Formula & Theory & Separation work [J m-2] & Shortest nearest-neighbor distance across the interface [Å] & Interfacial dipole energy [eV] \\
\hline
rhombohedral SmSI(0001) on a tetragonal NiF$_{2}$(100) substrate & r²SCAN+rVV10 & 0.170 & 3.15 & -0.218 \\